First-principles data

r2SCAN+rVV10 run on vanadium molybdenum selenide (V4MoSe10) (No. 160) finished: per-atom electron population of the occupied V(3d) states = 3.8, barycentre of the filled part of the V 3d band referenced to the valence band edge E_v = -2.39 eV, per-atom electron population of the occupied Mo(4d) states = 5.2, barycentre of the filled part of the Mo 4d band referenced to the valence band edge E_v = -2.85 eV, per-atom electron population of the occupied Se(4p) states = 4.3, barycentre of the filled part of the Se 4p band referenced to the valence band edge E_v = -3.27 eV
r2SCAN+U+rVV10 run on cesium iron bromide (Cs3Fe2Br9) (No. 194) finished: electron effective mass in the ab plane = 6.7 m_e, electron effective mass along the c axis = 25 m_e
r2SCAN shifted to the HSE06 gap run on ZnGa2SeS3 (No. 1) finished: direct optical absorption onset E_onset at 1 μm⁻¹ = 3.27 eV, calculated offset of the absorption onset above the band gap = 0.11 eV, direct optical absorption onset E_onset at 10 μm⁻¹ = 4.04 eV, direct optical absorption coefficient α at λ = 589 nm = 0.00 per μm, photovoltaic efficiency limit of a 0.5 μm film from direct optical transitions = 2.5 %
r2SCAN run on Ba-Mg-Ga compound Ba3Mg7Ga4 (No. 12) finished: absorption cross section per unit volume of a small sphere in water from 400 to 700 nm = 19 μm²/μm³, absorption cross section per unit volume of a small sphere in water from 700 to 1350 nm = 5.2 μm²/μm³
r2SCAN run on Ni-Rh-Pd compound Ni2RhPd (No. 139) finished: per-atom electron population of the occupied Ni(3d) states = 8.7, DOS-weighted average of E − E_F over occupied Ni 3d states = -2.12 eV, per-atom electron population of the occupied Rh(4d) states = 8.3, DOS-weighted average of E − E_F over occupied Rh 4d states = -2.74 eV, per-atom electron population of the occupied Pd(4d) states = 9.3, DOS-weighted average of E − E_F over occupied Pd 4d states = -3.47 eV
r2SCAN + spin-orbit coupling run on Au2InSbSe4 (No. 1) finished: SOC-induced valence-band spin splitting = 38 meV, conduction band spin-splitting energy = 6 meV, conduction band spin splitting parameter α_c = 0.33 eV Å
r2SCAN run on perovskite SrPdH3 finished: interband ε_2 at 0.5 eV = 14, interband ε_2 at 0.75 eV = 14, interband ε_2 at 1 eV = 3.4, interband ε_2 at 1.25 eV = 1.3, interband ε_2 at 1.5 eV = 0.61, interband ε_2 at 2 eV = 0.16
r2SCAN shifted to the HSE06 gap run on potassium beryllium scandium fluoride (KBe2ScF8) (No. 12) finished: direct optical absorption onset E_onset at 1 μm⁻¹ = 8.50 eV, calculated offset of the absorption onset above the band gap = 0.06 eV, direct optical absorption onset E_onset at 10 μm⁻¹ = 9.57 eV, direct optical absorption coefficient α at λ = 589 nm = 0.00 per μm, photovoltaic efficiency limit of a 0.5 μm film from direct optical transitions = 0.0 %